Calculated properties

Pb5SSe4 (C2/m), +1% isotropic strain within the (001) plane by GFN1-xTB (tight binding) -> V/N 25.6 Å³/atom
WCu5 (Amm2), -1.5% biaxial strain in the (100) plane by PET-OMat-S (machine-learned potential) -> V/N 12.5 Å³/atom
Ag3IrPt6 (P3m1) by MACE-MPA-0 (machine-learned potential) -> V/N 16.1 Å³/atom
BaPb (P6_3/mmc) by MACE-MPA-0 (machine-learned potential) -> V/N 46.5 Å³/atom
Mg2Mn2S3Te (Cm), parallel spins by PBEsol -> V/N 24.2 Å³/atom
Ba2CuH6 (I4/mmm) by r2SCAN -> V/N 13.4 Å³/atom
RbMgBiCl6 (P312), at 1.5 GPa by PBEsol -> V/N 28.8 Å³/atom
As2SSe3Sr (P1), P1 ordering, 41% unlike pairs by r2SCAN -> V/N 29.1 Å³/atom
Al2Ir2MnRhZr2 (P-4m2) by r2SCAN -> V/N 15.3 Å³/atom
Mn5Ge3 (I4/mcm) by SevenNet-l3i5 (machine-learned potential) -> V/N 13.2 Å³/atom
VAu4 (C2/m), -2.4% biaxial strain in the (001) plane by HSE06 -> V/N 16.9 Å³/atom
AlCr7 (I4/mmm) by PBEsol -> V/N 11.5 Å³/atom
S2Sb4SeTe3 (Imm2) by PBEsol -> V/N 27.5 Å³/atom
SiSn (I-4), -0.8% isotropic strain within the (001) plane by GFN1-xTB (tight binding) -> V/N 26.6 Å³/atom
AuPd (Pm-3m) by MACE-MPA-0 (machine-learned potential) -> V/N 16.9 Å³/atom
Al2Zn5 (I4/mmm), external pressure of 2.5 GPa by LDA -> V/N 14.3 Å³/atom
Co7W (Fm-3m) by PET-OMat-S (machine-learned potential) -> V/N 11.3 Å³/atom
B2InN4Sc (P4/mmm) by PBEsol -> V/N 9.5 Å³/atom
Al5AuMoNb (Pmm2) by r2SCAN+SOC -> V/N 15.6 Å³/atom
Al2HfTi2Zn2 (C2/m), +1.5% isotropic strain within the (001) plane by HSE06 -> V/N 16.9 Å³/atom
NiPt2Si3Ti3 (Imm2) by r2SCAN -> V/N 16.0 Å³/atom
Al2InZr (P4/mmm) by HSEsol+SOC -> V/N 18.3 Å³/atom
Lu2NiO4 (Fmmm) by HSE06 -> V/N 11.6 Å³/atom
BrI2Li3 (Imm2) by MS-PBEl -> V/N 31.3 Å³/atom